Computed values

## diffusion of the interstitial H along the (112)[1-10] symmetric tilt grain boundary in C11b MoSi2
RPBE results
remark: not checked against measurements
segregation energy from the same defect in bulk MoSi2 (negative if bound): -0.85 eV